Calculated properties

* Rb2BaSrI6 (R3): DD-RSH-CAM computed band gap 6.54 eV